{"formula": "tetragonal MgGaAl", "sg": "I4mm", "xc": "HSE06", "remark": "doubtful: the k-mesh, or the interpolation on it, may be too coarse", "density of states within about 0.2 eV of the Fermi level [states/eV per atom]": 0.384, "mean Fermi velocity [10⁵ m/s]": 10.73}
{"formula": "cubic HfPtNiZn", "sg": "F-43m", "case": "biaxially strained by -1% in the (111) plane", "xc": "HSE12+SOC", "density of states within about 0.2 eV of the Fermi level [states/eV per atom]": 0.411, "mean Fermi velocity [10⁵ m/s]": 6.605, "energy relative to the unstrained cell [meV/atom]": 2.613, "mean in-plane stress, positive in tension [GPa]": -2.630}
{"formula": "NbRuSi", "sg": "P4/nmm", "xc": "r2SCAN", "density of states within about 0.2 eV of the Fermi level [states/eV per atom]": 0.695, "Drude plasma energy (mean over directions) [eV]": 4.224, "Drude plasma energy (in the basal plane) [eV]": 4.670, "Drude plasma energy (along c) [eV]": 3.148, "resistivity times mean free path, ρλ (mean over directions) [10⁻¹⁶ Ω m²]": 10.86, "resistivity times mean free path, ρλ (in the basal plane) [10⁻¹⁶ Ω m²]": 9.248}
{"formula": "B19 NbPt", "xc": "r2SCAN", "density of states within about 0.2 eV of the Fermi level [states/eV per atom]": 0.824, "mean Fermi velocity [10⁵ m/s]": 4.219, "shear modulus (Hill average) [GPa]": 109.5, "Young's modulus (Hill average) [GPa]": 286.2, "Poisson's ratio (Hill average)": 0.307, "longitudinal speed of sound in a polycrystal [km/s]": 5.166}
{"formula": "tetragonal NbTi2AlB", "sg": "P4/mmm", "xc": "HSEsol", "density of states within about 0.2 eV of the Fermi level [states/eV per atom]": 0.426, "shear modulus (Hill average) [GPa]": 108.5, "Young's modulus (Hill average) [GPa]": 266.8, "elastic constant C11 [GPa]": 354.9, "elastic constant C12 [GPa]": 51.08, "elastic constant C13 [GPa]": 70.91}
{"formula": "tetragonal Rh2PdZn3", "sg": "P4/mmm", "case": "biaxially strained by -0.5% in the (100) plane", "xc": "r2SCAN", "density of states within about 0.2 eV of the Fermi level [states/eV per atom]": 0.363, "energy relative to the unstrained cell [meV/atom]": 0.418, "mean in-plane stress, positive in tension [GPa]": -1.039}
{"formula": "tetragonal Ti2Ru3Al", "sg": "P4/mmm", "case": "biaxially strained by +3.6% in the (001) plane", "xc": "PBEsol", "density of states within about 0.2 eV of the Fermi level [states/eV per atom]": 0.481, "energy relative to the unstrained cell [meV/atom]": 47.84, "mean in-plane stress, positive in tension [GPa]": 14.60}
{"formula": "cubic Ta3Ru", "sg": "Pm-3n", "xc": "HSE06", "density of states within about 0.2 eV of the Fermi level [states/eV per atom]": 0.478}
{"formula": "tetragonal ordered In0.5Al0.5Ge", "sg": "P4/mmm", "xc": "r²SCAN-L", "remark": "doubtful", "density of states within about 0.2 eV of the Fermi level [states/eV per atom]": 0.385, "mean Fermi velocity [10⁵ m/s]": 10.31}
{"formula": "cubic Li2AgSn", "sg": "F-43m", "xc": "r2SCAN", "density of states within about 0.2 eV of the Fermi level [states/eV per atom]": 0.257, "mean Fermi velocity [10⁵ m/s]": 10.48, "Drude plasma energy (mean over directions) [eV]": 6.582, "resistivity times mean free path, ρλ (mean over directions) [10⁻¹⁶ Ω m²]": 12.18}
{"formula": "tetragonal CaAuAgGe2", "sg": "I-4m2", "case": "constrained to the CaAuCuGe2 lattice", "xc": "SG4", "density of states within about 0.2 eV of the Fermi level [states/eV per atom]": 0.264}
{"formula": "MgYPdAg", "sg": "F-43m", "xc": "LDA+SOC", "density of states within about 0.2 eV of the Fermi level [states/eV per atom]": 0.636, "mean Fermi velocity [10⁵ m/s]": 5.835}